- Pa3 Sb4 in No. 220: PBEsol PBEsol gap of the bands other than f, at the valence in the Hubbard-I limit 0.0 eV
- As4 Sm3 Th1 in No. 65: PBEsol PBEsol gap of the bands other than f, at the valence in the Hubbard-I limit 0.0 eV